thermal ALD of Mo on Mo(110) from Mo((CH3)3CN)2(N(CH3)2)2, then HCOOH, doses: 10 Pa for 2 s then 100 Pa for 10 s, with 5 s purges
functional: a mean-field microkinetic model on r²SCAN+rVV10//rev-vdW-DF2 (worse than guessing on published processes)
remark: this model missed its lab check; the model has no sink for the precursor's carbon, so any that stays limits growth; saturation is unsure, as dense layers rebuild the surface; no growth of Mo, with solid MoO2 favoured; that may be false, as this functional puts deposition too far uphill
net growth per cycle (GPC) of Mo at 100 °C: 0.00 atoms/nm²
net growth per cycle (GPC) of Mo at 200 °C: 0.00 atoms/nm²
net growth per cycle (GPC) of Mo at 300 °C: 0.00 atoms/nm²
net growth per cycle (GPC) of Mo at 400 °C: 0.00 atoms/nm²